* AlB3N3P (Cm): GFN1-xTB (tight binding) (remark: doubtful) hole effective mass (harmonic mean over directions) 0.499 m0